Calculated properties

At the G0W0+BSE level, NiAs-type BaO (space group P63/mmc) (-2.4% biaxial strain in the (11-20) plane, other dimensions held) shows a median ħω of optical transitions of 7.346 eV.